- Ga2O3 (amorphous), hydroxyl's O at interstitial H (charge -1; with two electrons trapped on metals): HSE06 ΔSCF on r²SCAN geometries (remark: a learned potential made the glass; without the cell's charged background, about 0.2 eV higher per unit of positive charge; most sites include a lasting rearrangement of the glass; most sites are probably less stable than at charge +1) O 1s BE shift vs. the defect-free film's O mean (average of 16 sites) 0.63 eV, minimum ΔEB(O 1s) over 16 sites, referenced to the mean for O in the defect-free film -0.19 eV, shift in O 1s core-electron binding energy (ΔCEBE) from the O average of the film without defects, maximum of 16 sites 1.95 eV
- uncovered (111) face of rhodium, O atom (in O2; bonded to O, and to Rh of the surface) of reacted O3 (split into O (on Rh) and O2 (on Rh)), surface coverage 1.01 nm⁻²: r²SCAN ΔSCF on r²SCAN+rVV10 geometries (remark: not checked against measurements; other products may be lower) core-level O 1s binding-energy shift (relative to O bonded to 2 O in gaseous O3, after adding the adsorbate-free surface's work function) -11.66 eV, initial-state part of the O 1s shift (relative to O bonded to 2 O in gaseous O3, after adding the adsorbate-free surface's work function) -6.00 eV, final-state (screening) part of the O 1s shift (relative to O bonded to 2 O in gaseous O3, after adding the adsorbate-free surface's work function) -5.66 eV
- zircon-type hafnium silicate, hafnium vacancy defect, charge -4, atom: O with 1 Si at 1.58 Å and 1 Hf at 2.05 Å, 2.2 Å from the defect: r²SCAN ΔSCF (remark: such values missed their lab check) O 1s core-level shift (CLS) referenced to the ideal bulk crystal -2.41 eV, initial-state contribution to the O 1s core-level shift relative to the perfect crystal -2.45 eV, final-state relaxation contribution to the O 1s BE shift from the perfect-lattice value 0.04 eV
- anatase (titanium dioxide), magnesium on the titanium site, charge -2, atom: O with 2 Ti at 1.86 to 1.87 Å and 1 Mg at 2.10 Å, 2.1 Å from the defect: HSE06 ΔSCF on r²SCAN geometries (remark: such values missed their lab check) O 1s core-level shift (CLS) referenced to the ideal bulk crystal -0.51 eV
- bilayer model 2 of a-SiO2 on top of a-InGaZnO4, O atom (bonded to 2 Si at 1.63 to 1.64 Å with an angle of 116°; 2.7 Å into the amorphous SiO2 from the interface) in a stack: HSE06 ΔSCF (remark: atoms' shifts narrowly missed their lab check; one small model of the interface; includes this model's interface dipole) core-level shift (CLS) of O 1s from its mean binding energy at interior sites of the amorphous InGaZnO4 1.58 eV
- SiO2/Si0.5Ge0.5(001) stack with the Si0.5Ge0.5 coherently strained to silicon, O atom (bonded to 2 Si at 1.61 to 1.62 Å with an angle of 157°; 4.7 Å into the amorphous SiO2 from the interface) in a stack: HSE06 ΔSCF (remark: atoms' shifts narrowly missed their lab check; one small model of the interface; the alloy is an ordered stand-in) core-level shift (CLS) of O 1s from its mean binding energy at interior sites of the amorphous SiO2 0.15 eV
- amorphous InGaZnO4 of low density (4.75 g/cm³), O atom (of a hydroxyl; neighbours Ga at 1.87 Å (which has 4 O), In at 2.21 Å (6 O); H at 0.964 Å; 0.96 Å from the defect) at interstitial H (charge +1; as a hydroxyl; nearest metals Ga at 2.4 Å, In at 2.7 Å, Ga at 3.3 Å, Zn at 3.5 Å and Ga at 3.7 Å): HSE06 ΔSCF on r²SCAN geometries (remark: a learned potential made the glass; without the cell's charged background, about 0.2 eV higher per unit of positive charge) core-electron binding energy shift ΔCEBE of O 1s from the O mean in the defect-free film 2.34 eV
- all-amorphous Al2O3-on-InGaZn4O7 stack, O atom (bonded to 1 H at 0.98 Å and 2 Zn at 1.93 to 1.97 Å; bonded to the added H; 1.2 Å into the amorphous InGaZn4O7 from the interface) at Si on Zn's site with added H (charge +1; 2.6 Å into the amorphous InGaZn4O7 from the interface) in a stack: r²SCAN ΔSCF on HSE06 geometries (remark: atoms' shifts narrowly missed their lab check; one small model of the interface; includes a wider rearrangement of the stack) O 1s binding energy shift with respect to the same atom without the defect 1.70 eV
- amorphous In-Ga-Zn oxide (In:Ga:Zn = 2:1:3), O atom (neighbours Ga at 1.86 Å (which has 4 O), Zn at 2.10 Å (4 O), Zn at 2.19 Å (4 O), In at 2.19 Å (5 O); 2.37 Å from the defect) at an O vacancy (charge 0; the missing O was bonded to 2 In, 1 Ga and 1 Zn; nearest metals In at 1.9 Å, In at 2.2 Å, Ga at 2.4 Å, Zn at 3.0 Å and Zn at 3.4 Å): LAK ΔSCF on r²SCAN geometries (remark: not checked against measurements; a learned potential made the glass; includes a lasting rearrangement of the glass) core-electron binding energy shift ΔCEBE of O 1s from the O mean in the defect-free film 0.25 eV
- HfO2/GaAs(110) interface, O atom (bonded to 4 Hf at 2.17 to 2.25 Å; 4.8 Å into the amorphous HfO2 from the interface) in a stack: r²SCAN ΔSCF on HSE06 geometries (remark: atoms' shifts narrowly missed their lab check; one small model of the interface) core-level shift (CLS) of O 1s from its mean binding energy at interior sites of the amorphous HfO2 0.12 eV
- all-amorphous Al2O3-on-SiO2 stack, O atom (bonded to 2 Al at 1.74 to 1.75 Å with an angle of 107°; 3.7 Å from the defect's centre; 5.4 Å into the amorphous Al2O3 from the interface) at interstitial H (charge -1; 5.4 Å into the amorphous Al2O3 from the interface) in a stack: HSE06 ΔSCF (remark: atoms' shifts narrowly missed their lab check; one small model of the interface; includes a wider rearrangement of the stack; atoms move off their sites) O 1s binding energy shift with respect to the same atom without the defect -0.25 eV
- sapphire (alumina), oxygen divacancy, charge -2, atom: O with 3 Al at 1.79 to 1.85 Å, 2.5 Å from the defect: PBEsol ΔSCF on r²SCAN geometries (remark: such values missed their lab check) O 1s core-level shift (CLS) referenced to the ideal bulk crystal -1.45 eV
- amorphous In-Ga-Zn-O (In:Ga:Zn = 1:2:1), O atom (neighbours Ga at 1.85 Å (which has 4 O), Ga at 1.97 Å (5 O), In at 2.10 Å (5 O)), melt-quench model no. 2, without defects: LAK ΔSCF on r²SCAN geometries (remark: not checked against measurements; a learned potential made the glass) core-electron binding energy shift ΔCEBE of O 1s from the O mean in the defect-free film 0.31 eV
- amorphous In-Zn oxide (In:Zn = 1:3), O atom (neighbours Zn at 2.06 Å (which has 3 O), Zn at 2.08 Å (4 O), Zn at 2.09 Å (5 O), In at 2.14 Å (5 O); 2.6 Å from the defect) at an O vacancy holding one H (charge +1; as H on metal; the missing O was bonded to 1 In and 3 Zn; nearest metals Zn at 2.0 Å, Zn at 2.0 Å, In at 2.4 Å, Zn at 2.4 Å and Zn at 3.2 Å): r²SCAN ΔSCF (remark: not checked against measurements; a learned potential made the glass; without the cell's charged background, about 0.2 eV higher per unit of positive charge) core-electron binding energy shift ΔCEBE of O 1s from the O mean in the defect-free film -0.42 eV
- SiO2 film on the Si(001) substrate in model 2, O atom (bonded to 2 Si at 1.62 to 1.64 Å with an angle of 139°; 3.2 Å from the defect's centre; 1.6 Å into the amorphous SiO2 from the interface) at a Si dangling bond (backed by three Si, a centre of the Pb family) (charge -1; 1.2 Å into the Si from the interface) in a stack: PBEsol ΔSCF on HSE06 geometries (remark: atoms' shifts narrowly missed their lab check; one small model of the interface) O 1s binding energy shift with respect to the same atom without the defect -0.67 eV, O 1s initial-state shift referenced to the same atom without the defect -0.61 eV, O 1s ΔBE, final-state part (with defect minus without, same atom) -0.06 eV
- amorphous In-Ga-Zn oxide (In:Ga:Zn = 2:1:2), O atom (neighbours Ga at 1.87 Å (which has 4 O), Zn at 2.07 Å (5 O), Zn at 2.10 Å (4 O), In at 2.36 Å (5 O); 3.22 Å from the defect) at an O vacancy holding two H (charge 0; as two H on metals; the missing O was bonded to 3 In and 1 Ga; nearest metals Ga at 1.9 Å, In at 2.3 Å, In at 2.6 Å, In at 2.6 Å and Ga at 3.3 Å): HSE06 ΔSCF on r²SCAN geometries (remark: not checked against measurements; a learned potential made the glass) core-electron binding energy shift ΔCEBE of O 1s from the O mean in the defect-free film -0.13 eV
- amorphous In-Ga-Zn-O (In:Ga:Zn = 1:1:2), O atom (neighbours Ga at 1.86 Å (which has 4 O), Zn at 1.97 Å (4 O), In at 2.04 Å (5 O); 3.13 Å from the defect) at an O vacancy (charge 0; the missing O was bonded to 1 In and 2 Ga; nearest metals Ga at 1.5 Å, Ga at 1.6 Å, In at 2.3 Å, Zn at 3.1 Å and Ga at 3.4 Å): HSE06 ΔSCF on r²SCAN geometries (remark: not checked against measurements; a learned potential made the glass) core-electron binding energy shift ΔCEBE of O 1s from the O mean in the defect-free film 0.09 eV
- Si0.5Ge0.5(100)-(2×1), with one H on each dimer atom, O atom (in CH3O2; bonded to H and C) of reacted HCOOH (turned into CH3O2 (with H from the slab, on Si)), coverage 0.82 per nm²: r²SCAN ΔSCF on r²SCAN+rVV10 geometries (remark: not checked against measurements; one random arrangement of the alloy; other products may be lower) O 1s binding energy shift relative to O bonded to H and C in gas-phase HCOOH -3.30 eV, initial-state part of the O 1s shift (relative to O bonded to H and C in gaseous HCOOH) -1.20 eV, final-state (screening) part of the O 1s shift (relative to O bonded to H and C in gaseous HCOOH) -2.10 eV
- amorphous In-Ga-Zn oxide (In:Ga:Zn = 1:3:6), O atom (neighbours Ga at 1.86 Å (which has 4 O), Zn at 1.96 Å (4 O), In at 2.15 Å (6 O); 2.49 Å from the defect) at an O vacancy (charge +2; the missing O was bonded to 1 Ga and 3 Zn; nearest metals Zn at 2.1 Å, Ga at 2.3 Å, Zn at 2.5 Å, Zn at 2.6 Å and Zn at 3.1 Å): HSE06 ΔSCF on r²SCAN geometries (remark: not checked against measurements; a learned potential made the glass; includes a lasting rearrangement of the glass; without the cell's charged background, about 0.2 eV higher per unit of positive charge) core-electron binding energy shift ΔCEBE of O 1s from the O mean in the defect-free film -0.48 eV
- uncovered (110) face of molybdenum, O atom (in CO; bonded to C, and to Mo of the surface) of reacted CO2 (split into O (on Mo) and CO (on Mo)), surface coverage 0.89 nm⁻²: r²SCAN ΔSCF on r²SCAN+rVV10 geometries (remark: not checked against measurements; other products may be lower) O 1s binding energy shift relative to O bonded to C in gas-phase CO2 (work function of the adsorbate-free surface added) -5.80 eV, O 1s initial-state shift vs. C-bound O in CO2(g), adsorbate-free surface work function added -0.66 eV, O 1s final-state shift (screening part only) vs. C-bonded O in CO2(g), after adding the adsorbate-free surface work function -5.14 eV
- monoclinic HZO (No. 7), gold on the hafnium site, polar orthorhombic phase, Hf and Zr in alternate (001) planes, charge -1, atom: O with 1 Au at 2.00 Å, 1 Hf at 2.14 Å and 1 Zr at 2.18 Å, 2.0 Å from the defect: PBEsol ΔSCF on r²SCAN geometries (remark: such values missed their lab check) O 1s BE shift referenced to the same crystallographic site in the pristine host 0.13 eV, O 1s XPS chemical shift vs. the mean of all oxygen sites in the defect-free crystal -0.09 eV
- TiN(111)/orthorhombic Hf0.5Zr0.5O2/TiN(111) stack with 5.6 additional O atoms per nm², O atom (bonded to 1 B at 1.49 Å, 3 Hf at 2.17 to 2.27 Å and 1 Zr at 2.65 Å; bonded to the added B; 2.6 Å into the orthorhombic Hf0.5Zr0.5O2 from the electrode's outer plane that the polarization points towards) at interstitial B (1.6 Å into the orthorhombic Hf0.5Zr0.5O2 from the electrode's outer plane that the polarization points towards) in a stack: r²SCAN ΔSCF (remark: atoms' shifts narrowly missed their lab check; one small model of the interface; the oxide has a head-to-head domain wall; includes a wider rearrangement of the stack; atoms move off their sites) O 1s binding energy shift with respect to the same atom without the defect 0.49 eV
- orthorhombic Hf0.5Zr0.5O2 between W(001) electrodes with 6.0 more O per nm², O atom (bonded to 2 Zr at 2.10 to 2.33 Å and 2 Hf at 2.15 to 2.20 Å; 4.1 Å into the orthorhombic Hf0.5Zr0.5O2 from the electrode's outer plane that the polarization points towards) in a stack: r²SCAN ΔSCF (remark: atoms' shifts narrowly missed their lab check; one small model of the interface; the stack has a lower, rebuilt form; the shift's zero is unsure by a few tenths of an eV) O 1s binding energy shift with respect to the average peak position in orthorhombic Hf0.5Zr0.5O2 at 3–5.5 Å from the metal 0.35 eV
- baddeleyite-type hafnium oxide, arsenic on the hafnium site, charge -1, atom: O with 3 Hf at 2.08 to 2.13 Å and 1 As at 2.60 Å, 2.6 Å from the defect: PBEsol ΔSCF on r²SCAN geometries (remark: such values missed their lab check) O 1s BE shift referenced to the same crystallographic site in the pristine host -0.83 eV, O 1s XPS chemical shift vs. the mean of all oxygen sites in the defect-free crystal -0.59 eV